{"formula": "monoclinic Nd7ThRu8O24", "sg": "Pm, No. 6", "case": "(10-2)-oriented surface", "xc": "r2SCAN meta-GGA", "surface energy [J/m2]": 1.50}